Ru (elemental ruthenium) [No. 194], Ta_Ru + N_i defect complex, supercell size: 96 sites; RPBE on rescaled r2SCAN geometries (remark: not checked against measurements; only an order of magnitude, with no vibrational entropy); log₁₀ K_pair at 100 °C (dilute-limit equilibrium ratio of pair concentration to the product of isolated-solute concentrations, all per host atom): 8.0; log₁₀ K_pair at 400 °C (dilute-limit equilibrium ratio of pair concentration to the product of isolated-solute concentrations, all per host atom): 4.8
CuAl2 (copper dialuminide) [No. 140], Mn_Cu + N_i defect complex, theta phase, supercell of 96 atoms when defect-free; r2SCAN meta-GGA (remark: not checked against measurements; the functionals find different magnetic states; may not be converged with the k-mesh; only an order of magnitude, with no vibrational entropy); log₁₀ K_pair at 100 °C (dilute-limit equilibrium ratio of pair concentration to the product of isolated-solute concentrations, all per host atom): 1.8; log₁₀ K_pair at 400 °C (dilute-limit equilibrium ratio of pair concentration to the product of isolated-solute concentrations, all per host atom): 1.6
Cu (copper) [No. 225], Co_Cu + B_i defect complex, supercell size: 108 sites; r2SCAN meta-GGA (remark: not checked against measurements; the lone B has another site of nearly the same energy; the functionals find different magnetic states; a lower filling of the d orbitals may be missing; only an order of magnitude, with no vibrational entropy); log₁₀ K_pair at 100 °C (dilute-limit equilibrium ratio of pair concentration to the product of isolated-solute concentrations, all per host atom): 6.0; log₁₀ K_pair at 400 °C (dilute-limit equilibrium ratio of pair concentration to the product of isolated-solute concentrations, all per host atom): 3.7
Mo (molybdenum) [No. 229], pair of substitutional Ti and S atoms on the Mo sublattice, supercell size: 108 sites; PBEsol on rescaled r2SCAN geometries (remark: not checked against measurements; only an order of magnitude, with no vibrational entropy); log₁₀ K_pair at 100 °C (dilute-limit equilibrium ratio of pair concentration to the product of isolated-solute concentrations, all per host atom): 0.8; log₁₀ K_pair at 400 °C (dilute-limit equilibrium ratio of pair concentration to the product of isolated-solute concentrations, all per host atom): 0.4
Co (cobalt metal) [No. 225], Mn_Co + H_i defect complex, supercell size: 108 sites; r2SCAN meta-GGA (remark: not checked against measurements; r2SCAN overstates cobalt's moment; only an order of magnitude, with no vibrational entropy); log₁₀ K_pair at 100 °C (dilute-limit equilibrium ratio of pair concentration to the product of isolated-solute concentrations, all per host atom): 2.2; log₁₀ K_pair at 400 °C (dilute-limit equilibrium ratio of pair concentration to the product of isolated-solute concentrations, all per host atom): 1.8
Al (aluminium) [No. 225], F_Al–F_Al pair (both F atoms off-center), supercell size: 108 sites; RPBE on rescaled r2SCAN geometries (remark: not checked against measurements; may include binding to the vacancy beside F; the two sharing one site, which wasn't tried, may be lower; the interaction reaches far, so further shells and periodic images may matter; only an order of magnitude, with no vibrational entropy); log₁₀ K_pair at 100 °C (dilute-limit equilibrium ratio of pair concentration to the product of isolated-solute concentrations, all per host atom): 12.2; log₁₀ K_pair at 400 °C (dilute-limit equilibrium ratio of pair concentration to the product of isolated-solute concentrations, all per host atom): 6.3